[PBEsol] V₂Co₂Zn in P4/mbm, point defect Vac_Co⁰, pure-element reservoirs, 30-atom supercell: ΔEf = 1.5 eV
[BEEF-vdW] MnCo₅Ge₃ in P6₃/mcm (remark: not the ground state): density of states within about 0.4 eV of the Fermi energy = 1.080 states/eV per atom, spin polarisation in the vicinity of the Fermi level = -30.14 %, max. atomic spin moment ms = 2.659 μ_B
[vdW-DF-C09] CdZn₅S₆ in Cm, point defect V_S⁰ (site 2 of 6), pure-element reservoirs, 24-atom supercell (remark: doubtful: it includes the strain energy of another functional's geometry): ΔEf = 3.4 eV
[LDA] SrScAs in P4/nmm: density of states within about 0.2 eV of the Fermi energy = 0.984 states/eV per atom
[r2SCAN] CsRbLa₂O₄ in P-6m2, (11-20) facet, 7.4 Å thick: ionization potential (IP) = 2.9 eV
[TASK] LiBaBi in P4/nmm: directional harmonic mean hole mass ⟨1/mh*⟩⁻¹ = 0.268 mₑ
[vdW-DF2] CaPdIn₂ in Cmcm (remark: doubtful: it includes the strain energy of another functional's geometry): heat of formation = -0.5 eV atom⁻¹
[rev-vdW-DF2] Co₃Pt₂Al in P4/mmm (remark: doubtful: it includes the strain energy of another functional's geometry): heat of formation = -0.2 eV atom⁻¹
[HSE06] PdAu₂Sn₄ in C2/m, (110) facet, 3.9 Å thick: computed Eg = 0.0 eV
[rev-vdW-DF2] Ti₃MoAl₂ in P-3m1, point defect Ti_Mo⁰, pure-element reservoirs, 54-atom supercell (remark: doubtful: it includes the strain energy of another functional's geometry): ΔEf = 0.7 eV
[rVV10] InGa₇Te₃Se₅ in P3m1, point defect Al_Ga (site 3 of 7), substituted fraction x = 1/21: substitution energy = -0.1 eV
[r2SCAN] Cd₂Hg₂ZnS₅ in F222, point defect Li_Hg, substituted fraction x = 1/6: substitution energy = -1.0 eV